Computed values

Compound & Symmetry & Case & Functional & Result & experiment \\
\hline
Cu6Hg3As4S12 & R3 & - & PBEsol & length of lattice vector a 13.63 Å; unit-cell edge length c 9.248 Å; ρ 5.581 g/cm^3; average nearest-neighbour interatomic distance 2.299 Å; minimum first-shell distance around S 2.239 Å; longest center-to-vertex distance in the S coordination polyhedron 2.563 Å & a = 13.73, c = 9.329 Å (aktashite), density 5.5 g/cm³ (aktashite, experimental density) \\
TiNbO$_{4}$ & I$\bar{4}$m2 & [100], [001] shear strain component = +3.38% & PBEsol & N(E) within ~0.2 eV of E$_{F}$ 0.577 states/eV per atom; spin polarization near the Fermi level 53.48 %; largest atomic spin magnetic moment 0.293 Bohr magnetons; E$_{strained}$ − E$_{unstrained}$ 1.234 meV per atom; shear component of the stress tensor 0.998 GPa & - \\
BiRuO3 & R3c & -3% uniaxial strain along [0001] & PBEsol & computed band gap E$_{g}$ 0.00 eV & - \\
BiInSe$_{2}$Te & R3m & - & GW (G₀W₀@PBE) & computed minimum direct band gap 1.302 eV & - \\